{"compound": "Li4(BH4)(NH2)3", "space_group": "I2_13, #199", "method": "DFT (r2SCAN)", "single-crystal elastic constant C11 [GPa]": 36.1, "single-crystal elastic constant C12 [GPa]": 17.6, "single-crystal elastic constant C44 [GPa]": 15.0}
{"compound": "MgInAlS4", "space_group": "I-4", "method": "DFT (r2SCAN)", "single-crystal elastic constant C11 [GPa]": 54.4, "single-crystal elastic constant C12 [GPa]": 26.2, "single-crystal elastic constant C13 [GPa]": 34.3, "single-crystal elastic constant C33 [GPa]": 51.9, "single-crystal elastic constant C44 [GPa]": 30.5, "single-crystal elastic constant C66 [GPa]": 25.0}
{"compound": "HfFeRuSi", "space_group": "F-43m", "method": "DFT (r2SCAN)", "single-crystal elastic constant C11 [GPa]": 423, "single-crystal elastic constant C12 [GPa]": 142, "single-crystal elastic constant C44 [GPa]": 109}
{"compound": "magnesium orthosilicate (Mg2SiO4)", "space_group": "I-42d, #122", "method": "DFT (r2SCAN)", "single-crystal elastic constant C11 [GPa]": 122, "single-crystal elastic constant C12 [GPa]": 82.9, "single-crystal elastic constant C13 [GPa]": 21.5, "single-crystal elastic constant C33 [GPa]": 66.9, "single-crystal elastic constant C44 [GPa]": 60.5, "single-crystal elastic constant C66 [GPa]": 37.2}
{"compound": "ZnSiAsP", "space_group": "I2_12_12_1, #24", "method": "DFT (r2SCAN)", "single-crystal elastic constant C11 [GPa]": 135, "single-crystal elastic constant C12 [GPa]": 57.1, "single-crystal elastic constant C13 [GPa]": 61.9, "single-crystal elastic constant C22 [GPa]": 135, "single-crystal elastic constant C23 [GPa]": 61.9, "single-crystal elastic constant C33 [GPa]": 133}
{"compound": "half-Heusler VCoSn", "method": "DFT (r2SCAN)", "single-crystal elastic constant C11 [GPa]": 286, "single-crystal elastic constant C12 [GPa]": 102, "single-crystal elastic constant C44 [GPa]": 49.5}
{"compound": "V4SiSe4S4", "space_group": "F-43m, #216", "method": "r2SCAN+U and PBEsol+U", "single-crystal elastic constant C44 [GPa]": 40.5, "single-crystal elastic constant C55 [GPa]": 40.0, "single-crystal elastic constant C66 [GPa]": 45.1, "single-crystal elastic constant C15 [GPa]": -0.8, "single-crystal elastic constant C25 [GPa]": 0.3, "single-crystal elastic constant C35 [GPa]": -1.1}
{"compound": "La3PSe6", "space_group": "Cmc2_1, #36", "method": "r2SCAN+rVV10 and r2SCAN", "single-crystal elastic constant C11 [GPa]": 79.2, "single-crystal elastic constant C12 [GPa]": 31.2, "single-crystal elastic constant C13 [GPa]": 25.3, "single-crystal elastic constant C22 [GPa]": 71.7, "single-crystal elastic constant C23 [GPa]": 23.7, "single-crystal elastic constant C33 [GPa]": 63.8}
{"compound": "CaYAl3O7", "space_group": "P21", "method": "DFT (r2SCAN)", "single-crystal elastic constant C44 [GPa]": 82.6, "single-crystal elastic constant C55 [GPa]": 49.1, "single-crystal elastic constant C66 [GPa]": 28.8, "single-crystal elastic constant C15 [GPa]": -5.1, "single-crystal elastic constant C25 [GPa]": -1.0, "single-crystal elastic constant C35 [GPa]": -3.6}
{"compound": "chalcopyrite CuBSe2", "method": "DFT (r2SCAN)", "single-crystal elastic constant C11 [GPa]": 151, "single-crystal elastic constant C12 [GPa]": 69.9, "single-crystal elastic constant C13 [GPa]": 75.1, "single-crystal elastic constant C33 [GPa]": 139, "single-crystal elastic constant C44 [GPa]": 69.1, "single-crystal elastic constant C66 [GPa]": 73.9}
{"compound": "AgAl3As2Se2", "space_group": "P-4m2, #115", "method": "DFT (r2SCAN)", "single-crystal elastic constant C11 [GPa]": 118, "single-crystal elastic constant C12 [GPa]": 28.7, "single-crystal elastic constant C13 [GPa]": 52.0, "single-crystal elastic constant C33 [GPa]": 95.2, "single-crystal elastic constant C44 [GPa]": 28.1, "single-crystal elastic constant C66 [GPa]": 19.0}
{"compound": "TaPtAl", "space_group": "F-43m", "method": "DFT (r2SCAN)", "single-crystal elastic constant C11 [GPa]": 279, "single-crystal elastic constant C12 [GPa]": 146, "single-crystal elastic constant C44 [GPa]": 106}
{"compound": "Ru2SbAs3", "space_group": "Pm, #6", "method": "DFT (r2SCAN)", "single-crystal elastic constant C44 [GPa]": 69.4, "single-crystal elastic constant C55 [GPa]": 138, "single-crystal elastic constant C66 [GPa]": 127, "single-crystal elastic constant C15 [GPa]": -3.7, "single-crystal elastic constant C25 [GPa]": -1.9, "single-crystal elastic constant C35 [GPa]": -8.4}
{"compound": "Fe2P-type barium chloride", "method": "r2SCAN+rVV10 and r2SCAN", "single-crystal elastic constant C11 [GPa]": 63.5, "single-crystal elastic constant C12 [GPa]": 31.9, "single-crystal elastic constant C13 [GPa]": 27.8, "single-crystal elastic constant C33 [GPa]": 56.4, "single-crystal elastic constant C44 [GPa]": 19.6}
{"compound": "BiZn2SbO6", "space_group": "R3", "method": "DFT (r2SCAN)", "single-crystal elastic constant C11 [GPa]": 256, "single-crystal elastic constant C12 [GPa]": 122, "single-crystal elastic constant C13 [GPa]": 78.0, "single-crystal elastic constant C33 [GPa]": 105, "single-crystal elastic constant C44 [GPa]": 47.7, "single-crystal elastic constant C14 [GPa]": -3.9}
{"compound": "Ba3Pb2(BO3)3Br", "space_group": "C222_1, #20", "method": "DFT (r2SCAN)", "single-crystal elastic constant C44 [GPa]": 26.1, "single-crystal elastic constant C55 [GPa]": 29.5, "single-crystal elastic constant C66 [GPa]": 23.4}